r²SCAN+rVV10 run on hydroxylated (101) surface of α-cristobalite SiO2 with 4.9 single silanol groups nm⁻², etch step (*O)2(*S)SiF + HF(g) + H2O(g) → (*O)(*S)SiF2 + *OH + H2O(g) (HF breaking the Si-O back bond, with H2O as the proton's relay; S in place of one of the site's O neighbours), 1.63 nm² cell (remark: this method missed its lab check on barriers) finished: intrinsic activation energy (relative to the adsorbed reactant) = 1.14 eV, transition-state energy vs. reactants at infinite separation = -0.17 eV, reverse barrier from the adsorbed products = 0.25 eV
RPBE//r²SCAN+rVV10 run on otherwise unpassivated Si(001)-(2×1) with Ge in the topmost layer, reaction BCl* → B* + Cl* (decomposition of an adsorbed fragment; the group's Cl moves to a surface Ge atom that is three or more bonds from its site) bridging neighbouring atoms of two dimers in one row (Ge and Ge), 2.36 nm² cell (remark: r2SCAN+rVV10 missed its lab check on barriers; the surface rearranged as it relaxed) finished: energy barrier = 1.17 eV, reverse barrier height Eb,rev = 0.38 eV
HSE06-D3(BJ)//r²SCAN+rVV10 run on H-terminated Si(001)-(2×1) under −1.5% in-plane strain, reaction H* + H* → H2(g) (recombinative desorption) with one atom from each of two neighbouring top atoms that aren't dimerised (SiH-H and SiH-H), 2.29 nm² cell (remark: r2SCAN+rVV10 missed its lab check on barriers; a lower path may exist) finished: energy barrier = 2.64 eV, reverse barrier from the adsorbed products = 2.50 eV
HSE06-D3(BJ)//r²SCAN+rVV10 run on a-Si3N4 with 4.3 F/nm² and 4.3 NH/nm², reaction aniline → NHPh* + H* (by N-H scission, opening one of the surface's Si-N bonds), 1.16 nm² cell (remark: r2SCAN+rVV10 missed its lab check on barriers; its edge-sharing tetrahedra may be unusually reactive; one patch of a glass that a learned potential made; the slab has a lower form) finished: Ea from the adsorbed state = 1.16 eV, ETS − E(separated reactants) = 0.15 eV
ωB97M-V//r²SCAN+rVV10 run on non-crystalline Al2O3 with 7.2 F atoms per square nanometre, ligand transfer F* + AlH(CH3)2 → H* + AlF(CH3)2, which hands H to a top Al atom (originally bonded to 2 O and 2 F), 1.11 nm² cell (remark: r2SCAN+rVV10 missed its lab check on barriers; no saddle was found; one patch of a glass that a learned potential made; the barrier may be largely the molecule's release from another site; the surface is metastable, as it has a lower form) finished: intrinsic activation energy (relative to the adsorbed reactant) = 1.62 eV
rev-vdW-DF2//r²SCAN+rVV10 run on otherwise clean silicon (001)-2×1 surface with one carbon atom just beneath the site, reaction H* + H* → H2(g) (recombinative desorption) at the two atoms of one dimer (Si-H and Si-H), 2.36 nm² cell (remark: r2SCAN+rVV10 missed its lab check on barriers; a lower path may exist) finished: energy barrier = 2.47 eV, reverse barrier from the adsorbed products = 0.55 eV
rev-vdW-DF2//r²SCAN+rVV10 run on amorphous HfO2 with 6.7 OH per nm², reaction OH* + AcOH → OAc* + H2O (AcOH = acetic acid), 1.19 nm² cell (remark: r2SCAN+rVV10 missed its lab check on barriers; one patch of a glass that a learned potential made) finished: Ea from the adsorbed state = 0.20 eV, ETS − E(separated reactants) = -0.94 eV
RPBE//r²SCAN+rVV10 run on Ru(0001) + (2×2)-O_hcp at θ = 1/4, reaction Ru(tmm)(CO)3 → Ru(tmm)(CO)2* + CO* (Ru(tmm)(CO)3 = tricarbonyl(trimethylenemethane)ruthenium), 1.01 nm² cell (remark: r2SCAN+rVV10 missed its lab check on barriers) finished: Ea from the adsorbed state = 0.38 eV, ETS − E(separated reactants) = 0.26 eV